With GGA-PBEsol, we obtain for AgVF6 (C2/m) (+2% uniaxial strain along [010], other dimensions held) a lowest optical phonon at the zone centre (negative if imaginary) of -25.07 cm⁻¹.

With r²SCAN, we obtain for Y2TiMoO8 (I-4) a lowest optical phonon at the zone centre (negative if imaginary) of 105.6 cm⁻¹.